Simulation summary

DFT (PBEsol) gives As3Be4K (P4/mmm, #123) a calculated band gap of 0.32 eV. hybrid DFT (HSE06) predicts that MgN2Ta (I4_1/amd, #141) has a density of states within about 0.2 eV of the Fermi level of 0.168 states/eV per atom. DFT (PBEsol) gives As2In7Sb5 (R3m, #160) (under uniaxial strain of +0.75% in the [11-20] direction) an energy relative to the unstrained cell of 0.293 meV/atom and a uniaxial stress, positive in tension of 0.375 GPa. hybrid DFT (HSE06) gives BaLaTe2 (R-3m, #166) (remark: doubtful: it includes the strain energy of another functional's geometry) a formation energy of -1.90 eV/atom.